[SG4] ordered SrSi0.25Ge0.75 (Pmm2, no. 25), substitutional Zn impurity at the Ge site (site 3 of 3), site fraction 1/12 (remark: doubtful: it includes the strain energy of another functional's geometry): substitution energy = 0.96 eV